According to r2SCAN with HSE06 band edges, arsenic replacing oxygen in macedonite (O₃PbTi) (at the 1b Wyckoff position, CN = 1 (Ti), d_avg = 1.76 Å, growth conditions most favourable for incorporation, Δμ(As) = -0.01 eV, Δμ(O) = -2.51 eV, zero = pure element) (remark: not checked against measurements) has a formation energy with the Fermi level at midgap of 3.90 eV.
At the rev-vdW-DF2 with HSE06 band edges level, Cr on Hf's site in HfZrO4 (P21) (an ordered alloy, with the pure elements as reservoirs) (remark: not checked against measurements) shows a formation energy with the Fermi level at midgap of 5.54 eV and an equilibrium charge state for a mid-gap Fermi level of -1 e.
According to HSE06, barium replacing aluminum in cubic AlAs (chemical potentials referenced to the elemental phases) (remark: not checked against measurements) has a formation energy with the Fermi level at midgap of 2.02 eV, an equilibrium charge state for a mid-gap Fermi level of 0.00 e, a charge-state 0 formation energy (EF at the VB maximum) of 2.02 eV and a charge-state -1 formation energy (EF at the VB maximum) of 3.18 eV.
At the r2SCAN+rVV10 with HSE06 band edges level, zirconium replacing germanium in cristobalite-like GeSe₂ (I4̄2d, #122) (chemical potentials referenced to the elemental phases) (remark: not checked against measurements) shows a formation energy with the Fermi level at midgap of -2.32 eV and an equilibrium charge state for a mid-gap Fermi level of 0.00 e.
At the rev-vdW-DF2 with HSE06 band edges level, N on O's site in α-SnO (P4/nmm) (with the pure elements as reservoirs) (remark: an unsure finite-size correction; not checked against measurements) shows a formation energy with the Fermi level at midgap of 3.28 eV and an equilibrium charge state for a mid-gap Fermi level of -1 e.
According to r2SCAN with HSE06 band edges, fluorine replacing nitrogen in wurtzite GaN (P6₃mc, #186) (chemical potentials referenced to the elemental phases) (remark: not checked against measurements) has a formation energy with the Fermi level at midgap of -1.55 eV and an equilibrium charge state for a mid-gap Fermi level of 2 e.
At the r2SCAN with HSE06 band edges level, aluminum replacing scandium in cubic O₃Sc₂ (substitutional 8a site bonded to 6 O, mean bond length at the site 2.12 Å, atoms exchanged with the pure elemental phases) (remark: not checked against measurements) shows a formation energy with the Fermi level at midgap of 2.02 eV and an equilibrium charge state for a mid-gap Fermi level of 0.00 e.
According to r2SCAN+rVV10 with HSE06 band edges, interstitial phosphorus in 2H-MoTe₂ (chemical potentials referenced to the elemental phases) (remark: a lower state may be missing; not checked against measurements) has a formation energy with the Fermi level at midgap of 0.95 eV and an equilibrium charge state for a mid-gap Fermi level of 1 e.
At the HSE06 level, interstitial fluorine in CuAu-ordered AlAs₂Ga (P4̄m2, #115) (ordered alloy, chemical potentials referenced to the elemental phases) (remark: a lower state may be missing; not checked against measurements) shows a formation energy with the Fermi level at midgap of -2.76 eV, an equilibrium charge state for a mid-gap Fermi level of -1 e, a charge-state +1 formation energy (EF at the VB maximum) of -2.25 eV and a charge-state -1 formation energy (EF at the VB maximum) of -1.83 eV.
According to HSE06, Sr on Ga's site in zinc-blende GaAs (F-43m) (with the pure elements as reservoirs) (remark: not checked against measurements) has a formation energy with the Fermi level at midgap of 1.36 eV, an equilibrium charge state for a mid-gap Fermi level of -1 e, a charge-state 0 formation energy (EF at the VB maximum) of 1.52 eV and a charge-state -1 formation energy (EF at the VB maximum) of 2.04 eV.
At the rev-vdW-DF2 with HSE06 band edges level, interstitial lithium in 2H-Se₂W (chemical potentials referenced to the elemental phases) (remark: a lower state may be missing; not checked against measurements) shows a formation energy with the Fermi level at midgap of -0.53 eV and an equilibrium charge state for a mid-gap Fermi level of 1 e.
According to HSE06, lead replacing indium in bixbyite In₂O₃ (Wyckoff position 24d, 6 O neighbors, mean distance 2.19 Å, chemical potentials referenced to the elemental phases (Δμi = 0)) (remark: not checked against measurements) has a formation energy with the Fermi level at midgap of 1.24 eV, an equilibrium charge state for a mid-gap Fermi level of 1 e and a charge-state +1 formation energy (EF at the VB maximum) of -0.07 eV.
At the HSE06 level, interstitial boron in 3C-CSi (F4̄3m, #216) (chemical potentials referenced to the elemental phases) (remark: a lower state may be missing; not checked against measurements) shows a formation energy with the Fermi level at midgap of 4.56 eV, an equilibrium charge state for a mid-gap Fermi level of 3 e, a charge-state +3 formation energy (EF at the VB maximum) of 1.22 eV, a charge-state +2 formation energy (EF at the VB maximum) of 2.62 eV and a charge-state +1 formation energy (EF at the VB maximum) of 4.21 eV.
According to rev-vdW-DF2 with HSE06 band edges, phosphorus replacing fluorine in fluorite CaF₂ (chemical potentials referenced to the elemental phases) (remark: not checked against measurements) has a formation energy with the Fermi level at midgap of 9.91 eV and an equilibrium charge state for a mid-gap Fermi level of 1 e.
At the HSE06 level, hydrogen replacing antimony in cubic AlSb (chemical potentials referenced to the elemental phases) (remark: not checked against measurements) shows a formation energy with the Fermi level at midgap of 3.40 eV, an equilibrium charge state for a mid-gap Fermi level of 0.00 e, a charge-state +2 formation energy (EF at the VB maximum) of 2.42 eV, a charge-state 0 formation energy (EF at the VB maximum) of 3.40 eV and a charge-state -2 formation energy (EF at the VB maximum) of 5.33 eV.
According to rev-vdW-DF2 with HSE06 band edges, Gd on Zr's site in ZrO2 (Pca21) (with the pure elements as reservoirs) (remark: the guest's 4f shell is frozen; not checked against measurements) has a formation energy with the Fermi level at midgap of 0.85 eV and an equilibrium charge state for a mid-gap Fermi level of -1 e.
At the r2SCAN with HSE06 band edges level, tin on a lattice site in cubic diamond (C) (chemical potentials referenced to the elemental phases) (remark: not converged with the cell's size; not checked against measurements) shows a formation energy with the Fermi level at midgap of 14.20 eV and an equilibrium charge state for a mid-gap Fermi level of 0.00 e.
According to HSE06, tin replacing tantalum in ferroelectric LiO₃Ta (chemical potentials referenced to the elemental phases) (remark: a hybrid suits this metal reservoir poorly; not checked against measurements) has a formation energy with the Fermi level at midgap of 5.54 eV, an equilibrium charge state for a mid-gap Fermi level of -1 e, a charge-state +3 formation energy (EF at the VB maximum) of 4.05 eV and a charge-state -1 formation energy (EF at the VB maximum) of 8.29 eV.
According to r2SCAN with HSE06 band edges, germanium replacing gallium in corundum-type Ga₂O₃ (chemical potentials referenced to the elemental phases) (remark: not checked against measurements) has a formation energy with the Fermi level at midgap of 0.23 eV and an equilibrium charge state for a mid-gap Fermi level of 1 e.
According to rev-vdW-DF2 with HSE06 band edges, Be on Mo's site in 2H-MoS2 (P63/mmc) (with the pure elements as reservoirs) (remark: not checked against measurements) has a formation energy with the Fermi level at midgap of 4.23 eV and an equilibrium charge state for a mid-gap Fermi level of -1 e.
At the HSE06 level, interstitial copper in As₂Se₃ (C2/m, #12) (chemical potentials referenced to the elemental phases) (remark: a lower state may be missing; not checked against measurements) shows a formation energy with the Fermi level at midgap of 0.19 eV, an equilibrium charge state for a mid-gap Fermi level of 1 e, a charge-state +1 formation energy (EF at the VB maximum) of -0.32 eV and a charge-state -1 formation energy (EF at the VB maximum) of 1.28 eV.
At the r2SCAN with HSE06 band edges level, molybdenum replacing tantalum in anosovite-type N₅Ta₃ (8f Wyckoff site, 6 N neighbours at a mean 2.09 Å, elemental reservoirs) (remark: not checked against measurements) shows a formation energy with the Fermi level at midgap of 2.44 eV and an equilibrium charge state for a mid-gap Fermi level of 1 e.
According to HSE06, interstitial chromium in Cu₂O (Pn3̄m, #224) (chemical potentials referenced to the elemental phases) (remark: a lower state may be missing; the guest may have taken a host atom's site; a hybrid suits this metal reservoir poorly; not checked against measurements) has a formation energy with the Fermi level at midgap of 1.85 eV, an equilibrium charge state for a mid-gap Fermi level of 1 e, a charge-state +2 formation energy (EF at the VB maximum) of 0.48 eV and a charge-state +1 formation energy (EF at the VB maximum) of 0.83 eV.
According to r2SCAN with HSE06 band edges, Ga on Mg's site in MgO (Fm-3m) (with the pure elements as reservoirs) (remark: not checked against measurements) has a formation energy with the Fermi level at midgap of 2.46 eV and an equilibrium charge state for a mid-gap Fermi level of 1 e.
At the rev-vdW-DF2 with HSE06 band edges level, interstitial silver in alpha-N₄Si₃ (chemical potentials referenced to the elemental phases) (remark: a lower state may be missing; not checked against measurements) shows a formation energy with the Fermi level at midgap of 2.52 eV and an equilibrium charge state for a mid-gap Fermi level of 1 e.
At the HSE06 level, molybdenum replacing gallium in Al₇GaN₈ (Cm, #8) (ordered alloy, chemical potentials referenced to the elemental phases) (remark: a hybrid suits this metal reservoir poorly; not checked against measurements) shows a formation energy with the Fermi level at midgap of 2.58 eV, an equilibrium charge state for a mid-gap Fermi level of 1 e, a charge-state +3 formation energy (EF at the VB maximum) of -2.56 eV, a charge-state +2 formation energy (EF at the VB maximum) of -1.60 eV, a charge-state +1 formation energy (EF at the VB maximum) of -0.04 eV and a charge-state 0 formation energy (EF at the VB maximum) of 3.70 eV.
According to r2SCAN+rVV10 with HSE06 band edges, tungsten replacing indium in zinc-blende InSb (F4̄3m, #216) (chemical potentials referenced to the elemental phases) (remark: an unsure finite-size correction; not checked against measurements) has a formation energy with the Fermi level at midgap of 3.56 eV and an equilibrium charge state for a mid-gap Fermi level of 1 e.
According to r2SCAN with HSE06 band edges, interstitial Cr in zinc-blende CdS (F-43m) (with the pure elements as reservoirs) (remark: a lower state may be missing; not checked against measurements) has a formation energy with the Fermi level at midgap of 0.65 eV and an equilibrium charge state for a mid-gap Fermi level of 2 e.
At the HSE06 level, interstitial hydrogen in B-O₅Ta₂ (chemical potentials referenced to the elemental phases) (remark: a lower state may be missing; not checked against measurements) shows a formation energy with the Fermi level at midgap of -1.00 eV, an equilibrium charge state for a mid-gap Fermi level of 1 e, a charge-state +1 formation energy (EF at the VB maximum) of -3.38 eV, a charge-state 0 formation energy (EF at the VB maximum) of 1.07 eV and a charge-state -1 formation energy (EF at the VB maximum) of 5.52 eV.
According to r2SCAN with HSE06 band edges, Ge on As's site in cubic BAs (F-43m) (with the pure elements as reservoirs) (remark: not checked against measurements) has a formation energy with the Fermi level at midgap of 0.66 eV and an equilibrium charge state for a mid-gap Fermi level of -1 e.
According to rev-vdW-DF2 with HSE06 band edges, interstitial Mn in zinc-blende GeSi (F-43m) (with the pure elements as reservoirs) (remark: a lower state may be missing; not checked against measurements) has a formation energy with the Fermi level at midgap of 1.98 eV and an equilibrium charge state for a mid-gap Fermi level of 0.00 e.
At the HSE06 level, aluminum replacing hafnium in monoclinic HfO₂ (chemical potentials referenced to the elemental phases) (remark: a hybrid suits this metal reservoir poorly; not checked against measurements) shows a formation energy with the Fermi level at midgap of 3.58 eV, an equilibrium charge state for a mid-gap Fermi level of -1 e, a charge-state +1 formation energy (EF at the VB maximum) of 4.13 eV and a charge-state -1 formation energy (EF at the VB maximum) of 6.43 eV.